Computed values

LDA gives the P_Ge defect in stannite-type Cu2GeHgS4 (1 of 4 replaced) (remark: doubtful: it includes the strain energy of another functional's geometry) an energy of substitution of 1.53 eV.

r2SCAN+rVV10 predicts that the Sb_Mo defect in MoSe4Te4W3 (space group No. 187) (1 of 4 replaced) has an energy of substitution of 3.85 eV.